First-principles data

With OFR2, we obtain for the neutral strontium vacancy (5-fold site) in O6OsSr3 (P-1, no. 2) (30-atom simulation cell, with respect to the elemental phases) (remark: doubtful: it includes the strain energy of another functional's geometry) a ΔEf of 4.57 eV. With GGA-PBEsol, we obtain for gallium at the nickel position (site 4 of 4) in CoFe3Ni4 (R3m, no. 160) (with 6.25% gallium) a density of states within about 0.4 eV of the Fermi energy of 1.214 states/eV per atom, a spin polarization around the Fermi energy of -33.66 %, a net μ_spin per cell of 43.99 μ_B and a highest spin magnetic moment among all atomic sites of 2.462 μ_B. With rev-vdW-DF2, we obtain for In substituting for Bi in Zr2BiAs (P63/mmc) (1 in 8) a density of states within about 0.4 eV of the Fermi energy of 0.476 states/eV per atom. Calculations on NbS2Se2Ti (C2/m, no. 12) with r2SCAN+rVV10 yield a volume of 20.5 Å³/atom. With rSCAN, we obtain for SbSiV (P4/nmm, no. 129) a density of states within about 0.4 eV of the Fermi energy of 0.252 states/eV per atom. With r2SCAN+rVV10, we obtain for Al5Co6Ga (Cmmm, no. 65) a ΔEf of -0.48 eV atom⁻¹. Calculations on oxygen at the fluorine position (site 4 of 6) in BCrF6In (P1, no. 1) (with 16.7% oxygen) with optB86b-vdW yield a net μ_spin per cell of 3 μ_B and a highest spin magnetic moment among all atomic sites of 2.986 μ_B. With r2SCAN+D3(BJ)-ATM, we obtain for a freestanding sheet of S8TaZr3 (R-3m, no. 166) (N = 3 layers) a density of states within about 0.2 eV of the Fermi energy of 0.352 states/eV per atom. Calculations on indium at the germanium position in Ge2Lu2Mg (P4/mbm, no. 127) (substitution level 1/12) with AM05 yield a density of states within about 0.4 eV of the Fermi energy of 0.343 states/eV per atom. Calculations on the neutral indium vacancy in indium phosphate (I41/amd, no. 141) (36-atom supercell) with LDA yield a net μ_spin per cell of 3 μ_B and a highest spin magnetic moment among all atomic sites of 0.428 μ_B. Calculations on Ir4PbSn3 (Imm2, no. 44) with BEEF-vdW yield a ΔEf of -0.07 eV atom⁻¹. With HSE12s, we obtain for the (0 0 1) Ag2Mg4Sr surface (P42/mnm, no. 136) (4.6 Å thick) (remark: doubtful) a density of states within about 0.2 eV of the Fermi energy of 0.403 states/eV per atom. With GGA-PBEsol, we obtain for CoFe3 (P4/nmm, no. 129) a ΔEf of -0.01 eV atom⁻¹. With GGA-PBEsol, we obtain for the neutral barium self-interstitial in Ba4NiO8Sb (Cmmm, no. 65) (28-atom supercell) (remark: doubtful) a calculated maximum bandgap in the neighbourhood of the Fermi energy of 0.389 eV. With PBEsol+DMFT, we obtain for CoPdPt2 (R-3m, no. 166) a maximum dynamically screened moment of a d shell in the paramagnetic state of 1.528 μ_B, a largest unscreened (instantaneous) d-shell local moment of 1.894 μ_B and a mass enhancement m*/m of 2.608. Calculations on the (1 0 0) AgCl3Na2 surface (I4/mmm, no. 139) (7.8 Å thick) with HSE yield an ionization energy of 6.24 eV. Calculations on Co3Fe2Ni2Pt (Cmmm, no. 65) with AM05+SOC yield a magnetic moment per atom of 1.51 μ_B/atom. Calculations on the neutral vanadium vacancy (site 2 of 2) in MoNbTe8V2 (Pmm2, no. 25) (24-atom supercell) with r²SCAN (remark: doubtful) yield a net μ_spin per cell of 1.776 μ_B. Calculations on the neutral indium self-interstitial in GaIn8Mg6 (R-3, no. 148) (30-atom simulation cell, with respect to the elemental phases) with rVV10 (remark: doubtful: it includes the strain energy of another functional's geometry) yield a ΔEf of 0.77 eV. With LDA, we obtain for a thin film exposing the (11-20) face of NiSn (roughly 14 Å in thickness, outermost Sn sites occupied by Ge) a density of states within about 0.2 eV of the Fermi energy of 0.571 states/eV per atom. With LDA, we obtain for tungsten at the molybdenum position in Al3Mo2V2 (R-3m, no. 166) (substitution level 1/8) (remark: doubtful: it includes the strain energy of another functional's geometry) a substitution energy of 0.26 eV. Calculations on Mo2S12Y5 (C2/m, no. 12) with PET-OMat-S (machine-learned potential) yield a ΔEf of -1.52 eV atom⁻¹. Calculations on the neutral zirconium vacancy in AlRuZr (P31m, no. 157) (27-atom simulation cell, with respect to the elemental phases) with PET-OMat-S (machine-learned potential) yield a ΔEf of 3.55 eV. With rev-vdW-DF2, we obtain for a sheet of Sb2SeTe2 (C2/m) (1 layer) a ΔEf of -0.09 eV atom⁻¹.